First-principles data

Q: What does GGA-PBE give for YRe2Fe10 (space group Immm)?
A: The net magnetization is 1.46 Bohr magnetons per atom.

Task: estimate the r2SCAN+rVV10 result for AuCu$_2$Ti (space group F$\bar{4}$3m).
Answer: DOS within ~0.2 eV of E$_F$ 0.793 states/eV per atom and average Fermi velocity 3.377 10⁵ m/s